First-principles data

[r²SCAN+rVV10] Cu (111), bare, reaction [C3H4F3S]* + HfCl4 → Cl* + [C3H4F3S]HfCl3 at a full inhibitor layer of CF3C2H4SH (bound by CF3C2H4SH → C3H4SF3* + ½ H2; 6.1 per nm²), simulation cell cross-section 1.48 nm² (remark: not checked against measurements; a higher saddle may lie on the way; a surface atom is drawn up, over an unknown barrier; an inhibitor lifts off the surface, over an unknown barrier; from a constrained structure, not a true saddle; the products lie above the transition state): TS energy relative to separated reactants = 2.40 eV
[optB88-vdW//r²SCAN+rVV10] W (110), bare, reaction HfCl4 → HfCl3* + Cl* at a full inhibitor layer of imidazole (bound by imidazole → C3H3N2* + ½ H2; 6.1 per nm²), less one molecule per cell,, simulation cell cross-section 1.48 nm² (remark: not checked against measurements; an unconfirmed saddle; the inhibitors move aside, over an unknown barrier): TS energy relative to separated reactants = -0.99 eV, transition-state energy relative to the adsorbed state = 0.28 eV, ΔETS, inhibited minus uninhibited surface, each at its best site = 1.45 eV